First-principles data

Formula, Case, Theory, Remark, Result
bare 4H-SiC(11-20), "recoil ejection of C from the surface, C knocked outward at 0° to the surface normal, starting 1.56 Å below the highest atom, 4 C-Si bonds to the substrate, 1.07 nm² supercell at 0 K", r2SCAN, -, ⟨d(C-Si)⟩ to the surface before the kick 1.88 Å
MoCl5* + Al* → MoCl4* + AlCl* on Mo(321) (5.4 Al/nm² precoverage), slab area 1.11 × 10⁻¹⁴ cm² per cell, optB88-vdW//rev-vdW-DF2, the same calculation in rev-vdW-DF2 missed its lab check on clean surfaces' barriers; the clean surface was searched harder than the layer, "coverage-induced shift of the transition-state energy from its clean-surface value, both relative to the gas phase 2.04 eV"